Computed values

| Formula | Symmetry | Method | Mean distance d_avg of the 9 nearest atoms from the Co site [Å] |
|---|---|---|---|
| Bi3AuCo | P2_1/m, no. 11 | r2SCAN | 2.699 |